Computed values

| crystal | symmetry | functional | atomic volume [Å3/atom] |
|---|---|---|---|
| monoclinic BaGeAs2 | C2/c | HSE06+D3 | 25.9 |